{"formula": "reaction cyclo[CCHCHCHCHCH]* → cyclo[CCCHCHCHCH]* + H* on Ru/Si-terminated CsCl-type RuSi(110) precovered with 12.3 Si per nm²", "case": "surface cell area 0.97 nm²", "xc": "RPBE//rev-vdW-DF2", "remark": "not checked against measurements; the surface itself rearranges", "reaction energy (each species adsorbed separately) [eV]": -0.32}
{"formula": "reaction ReCl5(g) + SiHCl3(g) → Re(SiCl3)Cl4(g) + HCl(g)", "xc": "transition-state theory with Eckart tunneling on r2SCAN-D4//ωB97X-D3(BJ)", "remark": "not checked against measurements; strong spin-orbit coupling is left out", "log10 of the rate constant in cm³ molecule⁻¹ s⁻¹ (100 °C, high-pressure limit)": -30.1, "log10 of the rate constant in cm³ molecule⁻¹ s⁻¹ (200 °C, high-pressure limit)": -26.9, "log10 of the rate constant in cm³ molecule⁻¹ s⁻¹ (300 °C, high-pressure limit)": -24.7, "log10 of the rate constant in cm³ molecule⁻¹ s⁻¹ (400 °C, high-pressure limit)": -23.2}
{"formula": "vacancy on the Ga site near the interface of Al2SiO5 and GaN (0001)", "case": "3.5-Å depth in GaN relative to interface 1, (0001) (Ga-polar) GaN face adjoining Al2SiO5, bonded to 4 N atoms", "xc": "r2SCAN", "remark": "one site in one model; the same calculation in HSE06 missed its lab check", "transition level above valence band of GaN (-2/-3) [eV]": 1.93}
{"formula": "non-crystalline Ga-Zn oxide of metal composition Ga:Zn = 5:1", "case": "Ga atom (neighbours O at 1.81, 1.84 and 1.86 Å; nearest metal Ga at 2.73 Å; 1.86 Å from the defect) with the most spin in its sphere at an O vacancy with one H 2.2 Å away (charge 0; as H on metal; the missing O was bonded to 2 Ga and 1 Zn; the metals nearest to the vacant site are Ga at 1.8 Å, Ga at 2.0 Å, Zn at 2.4 Å, Ga at 3.1 Å and Ga at 3.1 Å)", "xc": "r2SCAN", "remark": "a learned potential made the glass; this form is never the stable one in HSE06", "net s spin on the atom (in its PAW sphere) [electrons]": 0.051, "net p spin on the atom (in its PAW sphere) [electrons]": 0.090, "net d spin on the atom (in its PAW sphere) [electrons]": 0.017}
{"formula": "RuAl", "sg": "Pm-3m", "case": "antisite disorder, long-range order parameter 0.51, where 1 is ordered and 0 random, begun with parallel moments", "xc": "PBEsol", "remark": "relaxed without spin", "shortest distance from Al to the nearest Al [Å]": 2.50, "shortest distance from Al to the nearest Ru [Å]": 2.40, "shortest distance from Ru to the nearest Ru [Å]": 2.40}
{"formula": "gas-phase reaction of RhCl(CO)2 with HBr giving the oxidative-addition product RhHBrCl(CO)2", "xc": "ωB97X-D3(BJ)", "reaction entropy at 298 K and 1 bar [J/(mol K)]": -143.2, "zero-point contribution to the reaction enthalpy [kJ/mol]": 7.9}
{"formula": "the reaction C2H2* → 2 CH* on Si-terminated HfSi(210) (axes b < c < a)", "xc": "harmonic transition-state theory on r2SCAN+rVV10//rev-vdW-DF2", "remark": "the same calculation in rev-vdW-DF2 missed its lab check on barriers", "log10 of the forward rate constant in s⁻¹ (200 °C)": 0.3, "log10 of the forward rate constant in s⁻¹ (300 °C)": 2.6, "log10 of the forward rate constant in s⁻¹ (400 °C)": 4.2, "log10 of the backward rate constant in s⁻¹ (300 °C, per site at unit coverages)": 1.1, "log10 of the reaction probability per collision from the gas (300 °C)": 0.0}
{"formula": "aluminum and molybdenum co-doped HfO2, monoclinic P21/c polymorph, 12.5% and 6.25% of cation sites respectively", "case": "zero pressure, one Hf26Al4Mo2O64 SQS", "xc": "HSE06 on r2SCAN+rVV10 geometries", "remark": "not checked against measurements", "computed band gap (counting any defect levels) [eV]": 3.1}
{"formula": "4H-SiC", "case": "H-Si pair (H_i–Si_C), at the h site of C, total magnetic moment 0 μ_B for q = +1 and 1 μ_B for q = 0, metastable configuration for q = +1", "xc": "DD-r2SCAN", "remark": "one charge is never the lowest (negative U); one vibration describes it poorly; from an extrapolated curve; such values missed their lab check", "Huang Rhys factor (charge 0, from the geometry of charge +1)": 16}
{"formula": "reaction of aqueous HF with the B(NH2)(OH)–NHB(NH2)2 cluster (BN model) breaking the B–N bond", "case": "explicit solvation by 3 further H2O, 1 mol dm⁻³ etchant, by an associative mechanism", "xc": "DLPNO-CCSD(T)/CBS//B3LYP-D4 plus ωB97M-V/SMD solvation", "remark": "this method missed its lab check; in ωB97M-V/SMD it lies below a neighboring minimum, so is no barrier from that side", "Gibbs energy of the second transition state relative to the separated reactants (H transfer, 25 °C) [kJ/mol]": 14.1, "Gibbs energy of the third transition state relative to the separated reactants (H transfer, 25 °C) [kJ/mol]": 14.9}
{"formula": "zinc-blende BN", "case": "vanadium-for-B substitution, charge -1, spin 3/2, about C3v symmetry, nucleus: B with 4 N at 1.51 to 1.59 Å, 2.6 Å from the atom with the most spin, mean of 6 alike", "xc": "HSE06", "quadrupole coupling eQVzz/h of ¹¹B [MHz]": -0.51, "field-gradient asymmetry η": 0.89, "net spin on the atom (in its Voronoi cell) [electrons]": 0.018, "net s spin on the atom (in its PAW sphere) [electrons]": 0.003, "net p spin on the atom (in its PAW sphere) [electrons]": 0.007}
{"formula": "reaction Ir(MeCp)(cod)* + O* → Ir(cyclo[C(CH2)CHCHCHCH])(cod)* + OH* on Ir(211) precovered with 7.7 O per nm²", "case": "1.82 nm² cell, cod: 1,5-cyclooctadiene", "xc": "r2SCAN+rVV10//rev-vdW-DF2", "remark": "the same calculation in rev-vdW-DF2 missed its lab check on clean surfaces' barriers; it binds differently on the clean surface; the clean surface's cell may differ in width", "energy of the transition state less that on the clean surface, both relative to the gas [eV]": 3.35}